Formula, Symmetry, Case, Functional, Remark, Work function Φ [eV], measured
EuGa2Al2, "I4/mmm, #139", "(100) surface plane, thickness t = 6.3 Å", DFT-PBEsol, -, 4.1, -
SbVS4, "P2/m, #10", "2D form, layer count 2", r²SCAN+rVV10, -, 5.8, -
Sc4Zn3Al, "R-3m, #166", "(11-20) surface plane, thickness t = 4.7 Å", HSE12, -, 3.6, -
Ta2Nb2CrN5, I4mm, "(110) surface, 4.3 Å film", hybrid DFT (HSE06), not the ground state; doubtful: this k-mesh is coarse for a metal, 2.7, -
Bi3S4, "R-3m, #166", "2D form, 1L nanosheet", rVV10, doubtful, 5.0, -
CoCuSn4, P4/mmm, "(101) surface, 7.2 Å film", DFT-PBEsol, -, 4.3, -
CoV, -, "(110) film, about 10 Å thick", DFT-PBEsol, -, 4.6, -
PtCu3, "P6_3/mmc, #194", "(0001) surface plane, thickness t = 8.4 Å", hybrid DFT (HSE06), -, 4.9, -
Hf4InSn, P4/mcc, "(101) surface, 6.5 Å film", DFT (r2SCAN), -, 3.8, -
VPd2Cu, P4/mmm, "(110) surface, 5.8 Å film", DFT-PBEsol, -, 4.8, -
CuI2Br, "P2_1/m, #11", "(110) surface plane, thickness t = 11.2 Å", hybrid DFT (HSE06), "doubtful: the run may have ended in a false, metastable or unconverged electronic or spin state", 6.7, -
In3Te, "Pnma, #62", "(001) surface plane, thickness t = 12.9 Å", BEEF-vdW, -, 4.1, -
Hf2Sn3Se10, "C2/m, #12", "2D form, layer count 2", SG4, -, 5.8, -
SrPdRuGe2, "I-4m2, #119", "(100) surface plane, thickness t = 4.2 Å", DFT (r2SCAN), -, 3.9, -
Ti3MoC3, "Cmcm, #63", "(001) surface plane, thickness t = 8.6 Å", DFT (LDA), -, 4.6, -
Zr8NO2, -, "(10-10)-oriented film, roughly 12 angstroms thick, using the ordered phase's crystallographic axes", HSEsol, -, 3.1, -
PtAu3, "P4/mmm, #123", "(110) surface plane, thickness t = 8.1 Å", r²SCAN+rVV10, -, 5.4, -
Pt8PdAl2, "C2/m, #12", "(001) surface plane, thickness t = 11.9 Å", WC, -, 4.8, -
BaMg2Au, -, "(001)-oriented film, roughly 13 angstroms thick, using the ordered phase's crystallographic axes", SG4, -, 3.1, -
SrCa2Zn3, P4/mmm, "(110) surface, 5.2 Å film", DFT-PBEsol, -, 3.0, -
MgAu7Al2, "I4/mmm, #139", "(110) surface plane, thickness t = 6.4 Å", DFT-PBEsol, -, 4.7, -
Ca2Mg3Ag, "P6_3/mmc, #194", "(10-10) surface plane, thickness t = 5.3 Å", DFT-PBEsol, -, 3.1, -
Sc3Ir2In3, "P-62m, #189", "(10-10) surface plane, thickness t = 6.4 Å", HISS, -, 3.8, -
Sc6ZnTe2, "P-62m, #189", "(10-10) surface plane, thickness t = 13.3 Å", hybrid DFT (HSE06), -, 3.4, -
Y2RhSi2, "C2/m, #12", "(010) surface plane, thickness t = 4.2 Å", DFT (r2SCAN), -, 3.4, -
Pd5Te2, C2/m, "(001) surface, 11.8 Å film", DFT-PBEsol, doubtful: a label or description may not fit the structure that was computed, 4.6, -
HfZrCN, I-4m2, "(100) surface, 11.5 Å film", DFT (r2SCAN), doubtful, 2.7, -
La3ZnIn2, "P4/mmm, #123", "(110) surface plane, thickness t = 8.0 Å", DFT (r2SCAN), -, 3.2, -
MnSeTe, "P3m1, #156", "2D form, layer count 3", r²SCAN+rVV10, doubtful, 4.9, -
TaV2Si6, "C222, #21", "(001) surface plane, thickness t = 19.2 Å", DFT (r2SCAN), -, 4.3, -
molybdenum, "Pm-3n, #223", "(001) surface plane, thickness t = 5.6 Å", r²SCAN+SOC, -, 4.1, "Mo (bcc, Im-3m): work function = 4.53 eV (single crystal, (001) face)"
Y6GaAs2, -, "(10-10)-oriented film, ca. 14 Å thick, in the ordered crystal's own setting, outermost Y sites occupied by La", DFT (r2SCAN), -, 2.8, -